Calculations on CHNH2 adsorbed on the N/Ti termination of TiN(100) with rev-vdW-DF2 yield a shortest C–N bond length between adsorbate and surface of 1.46 Å, a shortest C–Ti bond length between adsorbate and surface of 2.17 Å, a shortest N–Ti bond length between adsorbate and surface of 2.24 Å, an internal C-H bond length of the adsorbate of 1.11 Å, an internal C-N bond length of the adsorbate of 1.48 Å and a d_max(N-H) within the adsorbate of 1.03 Å.